Simulation summary

formula	functional	remark	result
Fm-3m ZrO2(110) on Pnma SrCO3(101)	r2SCAN+rVV10	-	work of interfacial separation 1.02 J/m2; shortest distance across the interface 2.26 angstrom; dipole potential step across the interface 1.16 eV
Fd-3m Gd2Ti2O7(100) on Pnma BaBr2(100)	r2SCAN+rVV10	-	work of interfacial separation 0.78 J/m2; shortest distance across the interface 2.42 angstrom; dipole potential step across the interface 0.04 eV
Pm-3m ZrIr3(110) on F-43m BP(110)	r2SCAN+rVV10	this method failed a lab check: work of separation	work of interfacial separation 4.09 J/m2
cubic Mo3Si (100) deposited on eulytite-type Bi4Ge3O12 (100)	r2SCAN+rVV10	this method failed a lab check: work of separation	work of interfacial separation 2.25 J/m2